Computed values

We ran HSE06 ΔSCF on r²SCAN geometries on a Zn atom (neighbours O at 1.89, 1.90 and 1.90 Å; nearest metal Zn at 3.01 Å; 2.31 Å from the defect) at an O vacancy (charge +2; the missing O was bonded to 1 In and 3 Zn; nearest metals Zn at 2.0 Å, Zn at 2.3 Å, In at 2.4 Å, Zn at 2.6 Å and Zn at 3.3 Å) in amorphous In-Ga-Zn-O (In:Ga:Zn = 1:1:4) (remark: not checked against measurements; a learned potential made the glass; without the cell's charged background, about 0.2 eV higher per unit of positive charge) and found that its ΔBE(Zn 2p) relative to the Zn mean in the defect-free film is 0.94 eV. We ran r2SCAN on a Zn atom (bonded to 4 O; 3.76 Å from the defect) at an O vacancy (charge 0; the missing O was bonded to 2 Ga and 2 Zn; nearest metals Ga at 1.4 Å, Ga at 1.6 Å, Zn at 2.3 Å, Zn at 2.8 Å and Zn at 2.9 Å) in amorphous gallium zinc oxide with an atomic Ga:Zn ratio of 1:1 (remark: such values missed their lab check; a learned potential made the glass) and found that its ⁶⁷Zn quadrupolar coupling constant C_Q is -21.3 MHz and its EFG asymmetry parameter η is 0.36.